Calculated properties

ωB97M-V//ωB97X-D3(BJ) gives the gas-phase dissociative ionization e⁻ + Al(OiPr) → Al⁺ + OiPr + 2 e⁻ (remark: not checked against measurements) a thermodynamic threshold (T = 0 K) of 10.80 eV.
DFT-HSE06 predicts that N on O's site in amorphous In-Zn oxide (In:Zn = 1:2) (at an O site originally bonded to Zn at 1.88 Å, In at 2.03 Å, In at 2.05 Å) (remark: a learned potential made the glass; not checked against measurements, and a related check on crystals missed; a single hole may be bound too weakly; one site in one model) has a defect correlation energy U_eff of 0.04 eV.